First-principles data

Crystal; Case; Method; Remark; Maximum Gibbs energy rise from the reactants or any minimum to a later transition state at 25 °C [kJ/mol]
HF/AcOH-induced Si–O scission in Si(OH)3-OSi(OH)3 (a cluster mimicking SiO2) in aqueous medium; 3 further explicit waters, etchant at 1 mol/L, its parts already together, an alternative to the lowest path found, associative path; LC-ωPBE-D3(BJ)/SMD//B3LYP-D4; this method missed its lab check; 52.5